Computed values

CuNb2S5O (P1) / r2SCAN / unit-cell edge length a 4.940 Å / lattice parameter b 6.038 Å / cell parameter along the c axis 7.493 Å / mass density 3.683 g/cm³ / average nearest-neighbor distance ⟨d_NN⟩ 2.164 Å / distance from O to its farthest first-shell neighbor 2.043 Å
MgY3Ga2 (P4/mmm) / r2SCAN / unit-cell edge length a 3.639 Å / cell parameter along the c axis 10.94 Å / mass density 4.932 g/cm³ / average nearest-neighbor distance ⟨d_NN⟩ 3.113 Å / mean Ga–neighbor distance (8 nearest neighbors) 3.108 Å
scandium zirconium sulfide (ScZrS) (No. 129) / r2SCAN / unit-cell edge length a 3.629 Å / mass density 4.596 g/cm³ / average nearest-neighbor distance ⟨d_NN⟩ 2.576 Å
indium aluminum arsenide (In3AlAs4) (No. 38) / HSE06 / unit-cell edge length a 4.243 Å / lattice parameter b 8.485 Å / cell parameter along the c axis 11.99 Å / mass density 5.162 g/cm³ / average nearest-neighbor distance ⟨d_NN⟩ 2.552 Å / mean In–neighbor distance (4 nearest neighbors) 2.629 Å